Calculated properties

Q: What does DFT (r2SCAN) give for N_i in ordered Hf0.5Zr0.5O2 in Pc (ferroelectric orthorhombic phase with alternating (001) planes of Hf and Zr, q = -3, at the O site neighboring 2 Zr at 2.04–2.16 Å and 1 Hf at 2.13 Å) (remark: metastable, as the same atoms form a lower defect)?
A: The Bader charge of one O atom 4.7 Å from the defect center is -1.33 e.